HSE06 on r2SCAN geometries predicts that a Zn atom (bonded to 5 O at 1.92 to 2.49 Å) in InGaZnO4 (amorphous) (defect-free quenched configuration #3) (remark: such values missed their lab check; a learned potential made the glass) has a ⁶⁷Zn quadrupole coupling C_Q (eQV_zz/h) of -14.4 MHz. HSE06 on r2SCAN geometries predicts that a Zn atom (bonded to 4 O at 1.92 to 2.07 Å) in amorphous 2:2:1 indium-gallium-zinc oxide (defect-free quenched configuration #1) (remark: such values missed their lab check; a learned potential made the glass) has a ⁶⁷Zn quadrupole coupling C_Q (eQV_zz/h) of 18.9 MHz. r2SCAN with semicore states predicts that a Zn atom (bonded to 4 O at 1.94 to 2.04 Å) in amorphous indium-zinc oxide (1:5 In:Zn) (defect-free quenched configuration #2) (remark: such values missed their lab check; a learned potential made the glass) has a ⁶⁷Zn quadrupole coupling C_Q (eQV_zz/h) of -17.9 MHz. HSE06 on r2SCAN geometries predicts that a Zn atom (bonded to 4 O; 3.53 Å from the defect) at an O vacancy holding one H (charge +1; as H on metal; the missing O was bonded to 4 Zn; nearest metals Zn at 1.8 Å, Zn at 1.9 Å, Zn at 1.9 Å, Zn at 2.7 Å and Ga at 3.8 Å) in amorphous gallium-zinc oxide (1:5 Ga:Zn) (remark: such values missed their lab check; a learned potential made the glass) has a ⁶⁷Zn quadrupole coupling C_Q (eQV_zz/h) of -16.7 MHz. HSE06 on r2SCAN geometries gives a Zn atom (bonded to 4 O; 3.30 Å from the defect) at an O vacancy holding one H (charge +1; as H on metal; the missing O was bonded to 2 In and 2 Zn; nearest metals Zn at 1.7 Å, In at 2.5 Å, In at 2.7 Å, Zn at 2.8 Å and Ga at 3.1 Å) in amorphous In-Ga-Zn oxide (In:Ga:Zn = 5:1:3) (remark: such values missed their lab check; a learned potential made the glass; includes a lasting rearrangement of the glass) a ⁶⁷Zn quadrupole coupling C_Q (eQV_zz/h) of -23.3 MHz. r2SCAN with semicore states predicts that a Zn atom (bonded to 3 O at 1.86 to 2.01 Å) in amorphous 1:3:6 indium-gallium-zinc oxide (defect-free quenched configuration #1) (remark: such values missed their lab check; a learned potential made the glass) has a ⁶⁷Zn quadrupole coupling C_Q (eQV_zz/h) of 47.2 MHz. HSE06 on r2SCAN geometries predicts that a Zn atom (bonded to 4 O; 3.88 Å from the defect) at an O vacancy (charge 0; the missing O was bonded to 3 In and 1 Ga; nearest metals Ga at 1.6 Å, In at 1.9 Å, In at 2.4 Å, In at 2.4 Å and Ga at 3.5 Å) in amorphous In-Ga-Zn oxide (In:Ga:Zn = 2:1:2) (remark: such values missed their lab check; a learned potential made the glass) has a ⁶⁷Zn quadrupole coupling C_Q (eQV_zz/h) of 18.6 MHz. LAK on r2SCAN geometries predicts that a Zn atom (bonded to 4 O at 1.91 to 2.08 Å) (the lower in coupling of 2 such) in amorphous indium-zinc oxide (1:2 In:Zn) (defect-free quenched configuration #2) (remark: such values missed their lab check; a learned potential made the glass) has a ⁶⁷Zn quadrupole coupling C_Q (eQV_zz/h) of -23.6 MHz. HSE06 on r2SCAN geometries gives a Zn atom (bonded to 4 O; 3.79 Å from the defect) at an O vacancy holding one H (charge +1; as H on metal; the missing O was bonded to 2 In, 1 Ga and 1 Zn; nearest metals Zn at 1.8 Å, In at 2.0 Å, In at 2.1 Å, Ga at 2.8 Å and Ga at 3.5 Å) in amorphous In-Ga-Zn oxide (In:Ga:Zn = 3:1:2) (remark: such values missed their lab check; a learned potential made the glass) a ⁶⁷Zn quadrupole coupling C_Q (eQV_zz/h) of -19.3 MHz. LAK on r2SCAN geometries predicts that a Zn atom (bonded to 3 O and 1 H; to 4 O without the defect; 1.94 Å from the defect) at an O vacancy holding two H (charge 0; as two H on metals; the missing O was bonded to 3 In and 1 Zn; nearest metals In at 2.0 Å, In at 2.2 Å, In at 2.3 Å, Zn at 3.1 Å and Ga at 3.6 Å) in amorphous 2:1:1 indium-gallium-zinc oxide (remark: such values missed their lab check; a learned potential made the glass; the sign means little, as η is near 1) has a ⁶⁷Zn quadrupole coupling C_Q (eQV_zz/h) of -42.5 MHz. r2SCAN gives a Zn atom (bonded to 3 O and 1 H; to 4 O without the defect; 1.73 Å from the defect) at an O vacancy holding two H (charge 0; as two H on metals; the missing O was bonded to 1 Ga and 2 Zn; nearest metals Zn at 1.8 Å, Zn at 1.9 Å, Ga at 2.4 Å, Zn at 3.3 Å and Ga at 3.3 Å) in amorphous 1:1:4 indium-gallium-zinc oxide (remark: such values missed their lab check; a learned potential made the glass) a ⁶⁷Zn quadrupole coupling C_Q (eQV_zz/h) of -15.7 MHz and a quadrupolar asymmetry parameter ηQ of 0.72. r2SCAN gives a Zn atom (bonded to 4 O at 1.91 to 2.11 Å) in amorphous 1:1:2 indium-gallium-zinc oxide (defect-free quenched configuration #6) (remark: such values missed their lab check; a learned potential made the glass) a ⁶⁷Zn quadrupole coupling C_Q (eQV_zz/h) of 23.7 MHz and a quadrupolar asymmetry parameter ηQ of 0.18. HSE06 on r2SCAN geometries predicts that a Zn atom (with a share of the trapped electrons; neighbours O at 1.98, 2.00 and 2.00 Å; nearest metal Ga at 2.33 Å; 4.2 Å from the defect) at interstitial H (charge -1; as a hydroxyl; nearest metals Zn at 2.3 Å, Ga at 2.3 Å, Ga at 2.5 Å, Ga at 3.2 Å and Zn at 3.3 Å) in amorphous gallium-zinc oxide (1:1 Ga:Zn) (remark: such values missed their lab check; a learned potential made the glass; it may ionize in a larger cell; metals trap two of the electrons, and in HSE06 such forms are almost never as stable as charge +1; includes a lasting rearrangement of the glass) has a ⁶⁷Zn quadrupole coupling C_Q (eQV_zz/h) of -15.4 MHz and a quadrupolar asymmetry parameter ηQ of 0.66. LAK on r2SCAN geometries gives a Zn atom (bonded to 4 O; 3.13 Å from the defect) at an O vacancy (charge 0; the missing O was bonded to 4 In; nearest metals In at 1.7 Å, In at 2.2 Å, In at 2.3 Å, In at 2.6 Å and Zn at 3.1 Å) in amorphous In-Zn oxide (In:Zn = 1:1) (remark: such values missed their lab check; a learned potential made the glass; includes a lasting rearrangement of the glass) a ⁶⁷Zn quadrupole coupling C_Q (eQV_zz/h) of 16.1 MHz. r2SCAN gives a Zn atom (bonded to 4 O; 3.84 Å from the defect) at an O vacancy holding one H (charge +1; as H on metal; the missing O was bonded to 3 In; nearest metals In at 2.1 Å, In at 2.3 Å, In at 2.6 Å, In at 2.9 Å and In at 3.3 Å) in amorphous 5:1:6 indium-gallium-zinc oxide (remark: such values missed their lab check; a learned potential made the glass) a ⁶⁷Zn quadrupole coupling C_Q (eQV_zz/h) of 16.3 MHz and a quadrupolar asymmetry parameter ηQ of 0.75. HSE06 on r2SCAN geometries gives a Zn atom (bonded to 4 O; 2.90 Å from the defect) at interstitial H (charge -1; as a hydroxyl; nearest metals Zn at 2.5 Å, In at 2.5 Å, In at 2.5 Å, In at 2.7 Å and Zn at 2.9 Å) in amorphous 4:2:3 indium-gallium-zinc oxide (remark: such values missed their lab check; a learned potential made the glass; it may ionize in a larger cell; metals trap two of the electrons, and in HSE06 such forms are almost never as stable as charge +1; the sign means little, as η is near 1) a ⁶⁷Zn quadrupole coupling C_Q (eQV_zz/h) of -12.3 MHz. r2SCAN predicts that a Zn atom (bonded to 4 O; 3.38 Å from the defect) at an O vacancy (charge 0; the missing O was bonded to 3 Ga; nearest metals Ga at 1.4 Å, Ga at 1.6 Å, Ga at 2.3 Å, Ga at 3.4 Å and Zn at 3.4 Å) in amorphous gallium-zinc oxide (2:1 Ga:Zn) (remark: such values missed their lab check; a learned potential made the glass) has a ⁶⁷Zn quadrupole coupling C_Q (eQV_zz/h) of -15.8 MHz and a quadrupolar asymmetry parameter ηQ of 0.64. LAK on r2SCAN geometries gives a Zn atom (bonded to 4 O; 2.38 Å from the defect) at interstitial H (charge -1; as a hydroxyl; nearest metals Zn at 2.4 Å, Zn at 2.5 Å, Zn at 2.6 Å, Zn at 2.6 Å and Zn at 2.7 Å) in amorphous indium-zinc oxide (1:3 In:Zn) (remark: such values missed their lab check; a learned potential made the glass; it may ionize in a larger cell; metals trap two of the electrons, and in HSE06 such forms are almost never as stable as charge +1) a ⁶⁷Zn quadrupole coupling C_Q (eQV_zz/h) of -21.6 MHz. LAK on r2SCAN geometries predicts that a Zn atom (with a share of the trapped electrons; neighbours O at 1.95 and 2.09 Å; nearest metal Ga at 2.49 Å; 1.45 Å from the defect) at an O vacancy (charge 0; the missing O was bonded to 1 Ga and 2 Zn; nearest metals Zn at 1.4 Å, Ga at 1.5 Å, Zn at 2.2 Å, Ga at 3.2 Å and Ga at 3.5 Å) in amorphous gallium-zinc oxide (1:2 Ga:Zn) (remark: such values missed their lab check; a learned potential made the glass) has a ⁶⁷Zn quadrupole coupling C_Q (eQV_zz/h) of 38.6 MHz and a quadrupolar asymmetry parameter ηQ of 0.63.